- CaGa₂GeO₆ [R-3]: MN12-SX calculated direct band gap 5.425 eV
- tetragonal Sr₂NiWO₆: DFT-PBEsol magnetization M 0.2 μ_B/atom
- CsKI₂O₆ [Pm], -0.75% biaxial strain in the (001) plane: MACE-MPA-0+D3(BJ) (machine-learned potential) volume 19 Å3/atom
- Xe [Fm-3m]: HSE06+D3 volume 72 Å3/atom